Relaxed structures from a DFT study of interstitial Ca at the perfect screw dislocation in Si (Fd-3m)

They can include metastable forms and reference structures, such as a clean host or a free molecule. Learned potentials proposed many of the starting structures, and made any amorphous part.

The defect in the dipole's cell (CaSi576, charge +2), relaxed in r2SCAN:
577
Lattice="20.3435 -18.8596 1.9249 19.8426 18.8596 -1.9245 0 0 15.3992" pbc="T T T"
Si 28.89 9.828 -0.959
Si 13.288 8.957 -0.685
Si 26.654 9.096 -0.735
Si 13.279 6.602 -0.621
Si 24.411 13.017 -0.575
Si 17.763 5.877 -0.458
Si 24.435 5.941 -0.534
Si 19.974 9.043 -0.491
Si 15.506 9.767 -0.548
Si 22.194 9.85 -0.535
Si 15.51 12.125 -0.516
Si 22.189 12.208 -0.483
Si 19.979 6.687 -0.449
Si 17.726 12.933 -0.442
Si 17.789 3.524 -0.319
Si 17.706 15.287 -0.312
Si 19.915 16.107 -0.291
Si 13.569 -0.451 0.05
Si 15.733 0.365 -0.027
Si 39.059 0.388 0.01
Si 28.692 0.765 0.013
Si 19.849 18.458 -0.046
Si 5.594 0.443 0.081
Si 24.574 -3.528 0.394
Si 13.503 -2.808 0.36
Si 5.484 2.786 0.359
Si 34.525 3.481 0.382
Si 26.791 -2.76 0.523
Si 32.299 2.669 0.5
Si 11.318 -3.696 0.643
Si 7.716 3.505 0.61
Si 11.307 -6.014 0.717
Si 7.708 5.878 0.707
Si 29.142 -6.7 0.844
Si 30.017 6.688 0.842
Si 29.142 -9.061 0.923
Si 30.022 9.046 0.918
Si 9.055 -6.675 1.042
Si 9.928 9.003 0.98
Si 9.925 6.641 1.055
Si 31.362 -5.957 1.186
Si 27.74 3.722 1.24
Si 27.758 6.04 1.166
Si 12.164 9.743 1.199
Si 25.542 9.864 1.238
Si 31.401 -3.598 1.296
Ca 29.279 -1.512 1.315
Si 14.41 5.841 1.35
Si 25.543 12.226 1.3
Si 6.763 -2.66 1.377
Si 12.203 2.676 1.352
Si 16.631 6.644 1.442
Si 23.319 6.716 1.403
Si 16.628 9 1.393
Si 23.317 9.074 1.372
Si 18.847 9.807 1.434
Si 14.389 12.905 1.398
Si 4.544 -3.48 1.5
Si 33.603 -2.803 1.543
Si 25.564 2.81 1.523
Si 14.424 3.484 1.495
Si 21.102 5.909 1.482
Si 18.841 12.162 1.477
Si 21.057 12.971 1.465
Si 10.284 -0.546 1.603
Si 18.913 2.739 1.639
Si 21.123 3.554 1.615
Si 21.03 15.324 1.605
Si 33.457 -0.458 1.804
Si 25.497 0.45 1.849
Si 23.331 -0.374 1.921
Si 2.195 0.419 1.906
Si 12.404 0.354 1.884
Si 18.984 0.389 1.905
Si 35.69 0.363 1.905
Si 16.779 -0.43 1.955
Si 6.675 -0.337 2.028
Si 19.153 -16.121 2.179
Si 21.365 -15.308 2.201
Si 21.268 -3.539 2.213
Si 16.83 -2.781 2.187
Si 21.34 -12.955 2.333
Si 19.085 -6.699 2.34
Si 14.617 -3.585 2.29
Si 23.477 -2.715 2.272
Si 35.649 2.707 2.259
Si 4.359 3.571 2.286
Si 16.882 -12.215 2.37
Si 23.559 -12.16 2.41
Si 16.873 -9.856 2.422
Si 23.551 -9.805 2.444
Si 19.096 -9.055 2.382
Si 14.632 -5.938 2.419
Si 21.304 -5.894 2.353
Si 14.656 -13.014 2.458
Si 25.759 -6.666 2.527
Si 10.154 -2.769 2.511
Si 12.416 -9.08 2.62
Si 25.77 -9.015 2.585
Si 12.416 -6.733 2.629
Si 31.178 3.515 2.554
Si 28.014 -5.99 2.739
Si 27.989 -3.658 2.704
Si 8.812 2.867 2.658
Si 31.159 5.877 2.693
Si 8.709 0.562 2.933
Si 28.892 9.841 2.898
Si 7.934 -5.859 3.034
Si 28.769 0.706 2.993
Si 11.059 5.843 3.049
Si 32.522 -6.767 3.121
Si 28.925 2.988 3.102
Si 26.66 9.094 3.142
Si 7.946 -3.491 3.154
Si 11.06 3.478 3.186
Si 13.284 6.625 3.235
Si 26.653 6.739 3.155
Si 13.284 8.986 3.173
Si 24.435 5.943 3.325
Si 15.507 9.775 3.303
Si 22.191 9.843 3.312
Si 15.505 12.131 3.336
Si 24.407 13.007 3.264
Si 30.299 -2.941 3.372
Si 17.756 5.87 3.389
Si 19.974 6.68 3.397
Si 19.971 9.036 3.356
Si 22.188 12.2 3.363
Si 17.721 12.94 3.409
Si 34.73 -3.599 3.458
Si 3.395 -2.714 3.481
Si 15.563 2.698 3.476
Si 17.778 3.514 3.526
Si 24.449 3.588 3.452
Si 17.701 15.296 3.543
Si 36.936 -2.783 3.554
Si 22.24 2.774 3.56
Si 19.91 16.111 3.564
Si 26.754 -0.323 3.739
Si 3.24 -0.375 3.82
Si 36.87 -0.43 3.779
Si 15.604 0.357 3.831
Si 22.282 0.425 3.833
Si 39.078 0.388 3.831
Si 19.831 18.46 3.826
Si 13.379 -0.458 3.931
Si 20.095 -0.4 3.859
Si 32.483 0.343 3.858
Si 5.405 0.437 3.899
Si 22.491 -16.093 4.1
Si 18.027 -15.343 4.135
Si 17.947 -3.567 4.127
Si 20.156 -2.751 4.109
Si 13.489 -2.8 4.209
Si 30.368 -0.58 4.188
Si 5.47 2.794 4.211
Si 34.517 3.485 4.249
Si 18.002 -12.986 4.275
Si 24.683 -12.936 4.338
Si 20.224 -12.18 4.267
Si 20.215 -9.822 4.31
Si 15.754 -6.721 4.332
Si 22.43 -6.66 4.305
Si 17.972 -5.921 4.258
Si 24.622 -3.489 4.257
Si 13.546 -12.226 4.431
Si 15.759 -9.076 4.363
Si 22.439 -9.02 4.354
Si 24.655 -5.855 4.408
Si 26.84 -2.66 4.408
Si 32.293 2.676 4.389
Si 26.907 -12.162 4.512
Si 13.541 -9.875 4.499
Si 26.906 -9.809 4.529
Si 11.257 -3.52 4.458
Si 7.656 3.68 4.498
Si 11.266 -5.893 4.553
Si 7.668 5.997 4.575
Si 29.156 -6.733 4.736
Si 30.018 6.671 4.687
Si 29.143 -9.083 4.786
Si 9.936 9.002 4.84
Si 30.02 9.032 4.763
Si 9.05 -6.657 4.901
Si 9.923 6.648 4.906
Si 31.413 -6.074 5.044
Si 27.794 5.93 5.04
Si 27.795 3.563 5.146
Si 12.167 9.748 5.082
Si 25.527 9.886 5.086
Si 31.493 -3.764 5.215
Si 6.772 -2.692 5.198
Si 12.213 2.647 5.23
Si 14.41 5.827 5.198
Si 16.63 8.997 5.241
Si 23.311 9.075 5.223
Si 25.529 12.238 5.153
Si 4.551 -3.497 5.337
Si 14.432 3.466 5.348
Si 21.094 5.912 5.331
Si 16.631 6.639 5.292
Si 23.31 6.717 5.254
Si 18.85 9.806 5.281
Si 18.846 12.163 5.323
Si 14.393 12.903 5.26
Si 21.064 12.975 5.312
Si 33.647 -2.809 5.4
Si 25.575 2.798 5.377
Si 8.689 0.531 5.453
Si 18.904 2.739 5.484
Si 21.114 3.558 5.462
Si 21.043 15.332 5.45
Si 6.569 -0.37 5.733
Si 33.668 -0.449 5.691
Si 18.965 0.388 5.731
Si 25.657 0.452 5.683
Si 16.776 -0.433 5.758
Si 23.441 -0.373 5.765
Si 2.194 0.418 5.803
Si 35.833 0.366 5.766
Si 12.3 0.324 5.878
Si 19.162 -16.123 6.022
Si 21.374 -15.313 6.046
Si 16.822 -2.782 6.028
Si 14.613 -3.591 6.135
Si 21.277 -3.533 6.068
Si 23.49 -2.715 6.125
Si 35.678 2.706 6.103
Si 4.356 3.573 6.14
Si 21.349 -12.958 6.18
Si 16.88 -12.212 6.224
Si 19.095 -9.051 6.235
Si 19.087 -6.695 6.194
Si 21.306 -5.888 6.206
Si 14.657 -13.014 6.321
Si 23.569 -12.158 6.259
Si 16.873 -9.854 6.275
Si 23.56 -9.802 6.293
Si 14.631 -5.944 6.26
Si 12.408 -9.079 6.442
Si 25.788 -9.025 6.428
Si 12.407 -6.723 6.431
Si 25.779 -6.663 6.368
Si 28.01 -3.519 6.435
Si 8.821 2.751 6.365
Si 31.122 3.491 6.428
Si 10.163 -2.879 6.504
Si 31.135 5.862 6.549
Si 28.005 -5.886 6.564
Si 30.37 -0.598 6.706
Si 28.889 9.828 6.742
Si 10.266 -0.575 6.782
Si 7.916 -5.854 6.893
Si 11.044 5.835 6.895
Si 32.522 -6.763 7.027
Si 7.915 -3.49 7.033
Si 30.253 -2.902 6.972
Si 11.029 3.47 7.011
Si 26.642 6.754 6.961
Si 13.293 8.949 7.021
Si 26.651 9.099 6.967
Si 28.916 2.771 7.065
Si 13.282 6.597 7.082
Si 24.409 13.021 7.123
Si 17.762 5.877 7.241
Si 24.434 5.938 7.166
Si 19.978 6.687 7.25
Si 19.973 9.043 7.208
Si 15.509 9.765 7.153
Si 22.193 9.851 7.164
Si 15.513 12.122 7.187
Si 22.189 12.209 7.216
Si 34.738 -3.603 7.324
Si 3.415 -2.713 7.323
Si 15.58 2.705 7.335
Si 24.442 3.582 7.296
Si 17.728 12.932 7.259
Si 36.939 -2.783 7.419
Si 22.232 2.773 7.402
Si 17.788 3.524 7.38
Si 17.716 15.287 7.391
Si 19.921 16.108 7.41
Si 32.405 0.331 7.564
Si 22.275 0.421 7.641
Si 13.568 -0.451 7.749
Si 3.368 -0.371 7.678
Si 20.072 -0.401 7.687
Si 26.658 -0.375 7.709
Si 36.881 -0.433 7.678
Si 15.733 0.365 7.672
Si 39.067 0.39 7.706
Si 19.85 18.459 7.655
Si 5.594 0.443 7.78
Si 22.487 -16.089 7.96
Si 18.044 -15.335 7.981
Si 17.937 -3.564 7.975
Si 20.148 -2.751 7.954
Si 28.77 0.546 7.974
Si 18.012 -12.982 8.122
Si 20.23 -12.178 8.112
Si 17.963 -5.919 8.107
Si 24.637 -3.51 8.101
Si 13.502 -2.808 8.059
Si 5.484 2.787 8.058
Si 34.529 3.478 8.083
Si 24.686 -12.931 8.196
Si 20.219 -9.823 8.157
Si 15.751 -9.078 8.214
Si 22.44 -9.022 8.201
Si 15.743 -6.721 8.183
Si 22.431 -6.666 8.152
Si 24.654 -5.867 8.249
Si 32.31 2.658 8.202
Si 13.525 -12.223 8.283
Si 13.522 -9.859 8.346
Si 11.317 -3.696 8.343
Si 26.855 -2.698 8.253
Si 7.716 3.506 8.31
Si 26.902 -12.135 8.409
Si 26.906 -9.785 8.403
Si 11.306 -6.014 8.417
Si 7.709 5.88 8.407
Si 30.013 6.684 8.538
Si 29.143 -9.049 8.627
Si 29.147 -6.685 8.552
Si 30.021 9.042 8.616
Si 9.054 -6.674 8.742
Si 9.927 9.007 8.678
Si 9.925 6.644 8.756
Si 31.365 -5.927 8.892
Si 27.744 3.701 8.927
Si 27.761 6.022 8.861
Si 12.164 9.745 8.898
Si 25.537 9.874 8.934
Si 31.373 -3.555 8.986
Si 25.541 12.233 8.999
Si 6.762 -2.659 9.077
Si 12.204 2.675 9.053
Si 14.412 5.838 9.052
Si 16.632 6.643 9.143
Si 23.316 6.717 9.101
Si 16.63 8.999 9.095
Si 23.316 9.075 9.071
Si 18.848 9.807 9.134
Si 14.387 12.905 9.097
Si 4.543 -3.478 9.199
Si 33.597 -2.805 9.235
Si 25.564 2.803 9.222
Si 14.425 3.482 9.196
Si 21.099 5.91 9.181
Si 18.842 12.162 9.178
Si 21.058 12.971 9.166
Si 10.284 -0.546 9.302
Si 18.91 2.738 9.339
Si 21.119 3.555 9.313
Si 21.031 15.325 9.308
Si 33.498 -0.458 9.499
Si 25.489 0.444 9.537
Si 23.328 -0.379 9.618
Si 2.196 0.42 9.606
Si 12.405 0.353 9.585
Si 18.981 0.389 9.605
Si 35.716 0.366 9.604
Si 16.777 -0.43 9.656
Si 6.673 -0.336 9.727
Si 19.16 -16.118 9.877
Si 21.37 -15.303 9.9
Si 21.273 -3.54 9.911
Si 16.827 -2.782 9.886
Si 21.346 -12.949 10.032
Si 19.084 -6.699 10.039
Si 14.616 -3.586 9.989
Si 23.482 -2.721 9.957
Si 35.662 2.71 9.956
Si 4.36 3.575 9.985
Si 16.882 -12.215 10.07
Si 23.565 -12.149 10.109
Si 16.873 -9.858 10.121
Si 23.562 -9.792 10.142
Si 19.095 -9.055 10.081
Si 14.631 -5.94 10.119
Si 21.303 -5.894 10.051
Si 14.658 -13.018 10.158
Si 25.786 -6.634 10.218
Si 10.153 -2.768 10.21
Si 31.157 3.501 10.24
Si 12.413 -9.082 10.318
Si 25.783 -8.989 10.282
Si 12.416 -6.735 10.328
Si 28.037 -3.508 10.29
Si 28.024 -5.875 10.411
Si 8.812 2.867 10.357
Si 31.153 5.865 10.386
Si 28.792 0.583 10.487
Si 8.708 0.562 10.632
Si 28.891 9.843 10.594
Si 7.933 -5.856 10.733
Si 11.059 5.843 10.747
Si 32.52 -6.765 10.812
Si 28.91 2.89 10.76
Si 26.646 6.753 10.831
Si 26.656 9.104 10.833
Si 7.946 -3.489 10.854
Si 30.25 -2.787 10.901
Si 11.06 3.478 10.885
Si 13.284 6.625 10.935
Si 13.283 8.986 10.87
Si 24.434 5.945 11.022
Si 15.506 9.775 11.003
Si 22.19 9.844 11.012
Si 15.503 12.132 11.034
Si 24.407 13.009 10.965
Si 34.733 -3.598 11.144
Si 24.445 3.589 11.142
Si 17.757 5.869 11.09
Si 19.974 6.68 11.097
Si 19.971 9.036 11.057
Si 22.188 12.2 11.064
Si 17.72 12.94 11.11
Si 3.395 -2.713 11.183
Si 15.564 2.697 11.177
Si 17.779 3.514 11.227
Si 17.697 15.296 11.244
Si 36.938 -2.783 11.252
Si 22.237 2.776 11.258
Si 19.907 16.11 11.266
Si 26.771 -0.337 11.401
Si 3.239 -0.374 11.521
Si 36.877 -0.43 11.484
Si 15.605 0.356 11.532
Si 22.279 0.426 11.525
Si 32.526 0.372 11.537
Si 39.083 0.389 11.535
Si 19.83 18.46 11.531
Si 13.38 -0.458 11.632
Si 20.093 -0.4 11.558
Si 5.405 0.438 11.599
Si 30.409 -0.549 11.737
Si 22.493 -16.091 11.8
Si 18.036 -15.339 11.834
Si 17.945 -3.568 11.826
Si 20.154 -2.751 11.802
Si 24.632 -3.491 11.942
Si 13.489 -2.8 11.908
Si 5.47 2.795 11.91
Si 34.531 3.5 11.941
Si 18.007 -12.983 11.973
Si 24.685 -12.932 12.036
Si 20.228 -12.177 11.966
Si 20.218 -9.821 12.008
Si 15.753 -6.722 12.031
Si 22.434 -6.659 12
Si 17.971 -5.922 11.957
Si 13.541 -12.231 12.128
Si 15.757 -9.078 12.062
Si 22.441 -9.018 12.052
Si 24.657 -5.853 12.097
Si 26.85 -2.659 12.06
Si 32.31 2.698 12.065
Si 26.909 -12.155 12.21
Si 13.539 -9.879 12.197
Si 26.909 -9.8 12.222
Si 11.257 -3.519 12.157
Si 7.656 3.682 12.196
Si 11.266 -5.892 12.252
Si 7.668 6 12.272
Si 29.147 -6.697 12.398
Si 30.02 6.676 12.375
Si 29.139 -9.056 12.472
Si 9.931 9.011 12.526
Si 30.02 9.036 12.458
Si 9.05 -6.655 12.599
Si 9.921 6.655 12.599
Si 31.402 -6.046 12.721
Si 31.466 -3.725 12.725
Si 27.789 5.951 12.706
Si 27.769 3.595 12.753
Si 12.161 9.758 12.771
Si 25.527 9.886 12.784
Si 6.772 -2.691 12.898
Si 12.213 2.647 12.929
Si 14.41 5.828 12.897
Si 16.629 8.998 12.941
Si 23.312 9.075 12.923
Si 25.53 12.238 12.853
Si 4.551 -3.495 13.038
Si 14.432 3.467 13.048
Si 21.095 5.913 13.031
Si 16.631 6.639 12.992
Si 23.31 6.719 12.952
Si 18.849 9.806 12.982
Si 18.845 12.163 13.023
Si 14.388 12.906 12.957
Si 21.064 12.975 13.013
Si 33.626 -2.81 13.073
Si 25.57 2.804 13.07
Si 8.689 0.532 13.152
Si 18.905 2.739 13.185
Si 21.115 3.558 13.161
Si 21.041 15.331 13.151
Si 25.671 0.452 13.327
Si 33.663 -0.452 13.382
Si 6.57 -0.369 13.433
Si 18.966 0.389 13.432
Si 16.777 -0.433 13.46
Si 23.447 -0.367 13.455
Si 2.194 0.417 13.506
Si 35.829 0.367 13.468
Si 12.3 0.324 13.578
Si 19.165 -16.121 13.722
Si 21.377 -15.312 13.747
Si 16.823 -2.782 13.727
Si 14.613 -3.59 13.835
Si 21.273 -3.532 13.762
Si 23.485 -2.711 13.798
Si 35.675 2.708 13.801
Si 4.355 3.572 13.84
Si 21.351 -12.956 13.88
Si 16.886 -12.205 13.922
Si 19.098 -9.048 13.932
Si 19.088 -6.693 13.892
Si 21.309 -5.888 13.901
Si 14.664 -13.003 14.017
Si 23.571 -12.156 13.958
Si 16.877 -9.849 13.973
Si 23.562 -9.8 13.99
Si 14.632 -5.943 13.959
Si 12.409 -9.077 14.139
Si 25.791 -9.022 14.125
Si 12.408 -6.721 14.129
Si 25.782 -6.658 14.059
Si 28.014 -3.514 14.102
Si 8.82 2.753 14.063
Si 31.16 3.529 14.104
Si 10.163 -2.879 14.204
Si 30.361 -0.506 14.22
Si 31.145 5.891 14.242
Si 28.012 -5.885 14.255
Si 30.308 -2.899 14.535
Si 10.266 -0.575 14.482
Si 7.917 -5.854 14.592
Si 11.042 5.839 14.59
Si 32.516 -6.749 14.702
Si 7.916 -3.49 14.733
Si 28.911 2.95 14.684
Si 11.029 3.473 14.708
Si 26.645 6.75 14.651
Si 34.715 -3.6 15.007
Si 3.414 -2.715 15.024
Si 15.58 2.706 15.034
Si 24.445 3.586 14.992
Si 36.922 -2.783 15.115
Si 22.235 2.775 15.102
Si 32.38 0.344 15.248
Si 22.285 0.423 15.336
Si 3.369 -0.373 15.379
Si 20.079 -0.399 15.387
Si 26.629 -0.364 15.394
Si 36.868 -0.434 15.382
Si 22.485 -16.091 15.661
Si 18.042 -15.335 15.681
Si 17.94 -3.561 15.674
Si 20.15 -2.748 15.652
Si 18.011 -12.981 15.821
Si 20.229 -12.179 15.812
Si 17.966 -5.916 15.807
Si 24.685 -12.934 15.896
Si 20.217 -9.825 15.856
Si 15.756 -9.072 15.913
Si 22.439 -9.027 15.9
Si 15.746 -6.716 15.883
Si 22.425 -6.671 15.852
Si 24.652 -5.886 15.946
Si 13.535 -12.207 15.98
Si 13.527 -9.847 16.045
Si 26.901 -12.139 16.108
Si 26.902 -9.789 16.1
